With r2SCAN, we obtain for W_i in monoclinic hafnium oxide (in its lowest form at each charge) (remark: the supercell may bias an open shell's anisotropy; not checked against measurements) a lowest principal value of the defect elastic dipole, q = +1, Fermi energy at the valence-band maximum (expansion positive) of 14.5 eV, an elastic dipole P_mid (intermediate eigenvalue, positive for outward expansion of the crystal), charge +1, E_F = VBM of 17.7 eV and a largest elastic dipole eigenvalue at charge +1, Fermi energy at the valence-band maximum (positive if the lattice expands) of 27.8 eV.